crystal, symmetry, functional, remark, ΔE_mix vs. P4/mmm Y2PCl3 and P4/mmm Y2PBr3 [meV atom⁻¹]
Y2PBrCl2, No. 47, DFT (PBE), doubtful: it includes the strain energy of another functional's geometry, 1.287